When Cd5Se4Te (I-4m2) is calculated with revPBE+D3(BJ), the V/N is 29.6 Å^3/atom.

When BC2N (Pmm2, No. 25) is calculated with PBEsol, the V/N is 5.8 Å^3/atom.

We ran PBE+D3(BJ) on VW3S7Se (P3m1, No. 156) ((0001) biaxial strain, ε = -1%) and found that its V/N is 17.1 Å^3/atom.

When Ni3Pd3FeMn (P-4m2, No. 115) (+0.5% uniaxial strain parallel to [110]) is calculated with PBE, the V/N is 13.2 Å^3/atom.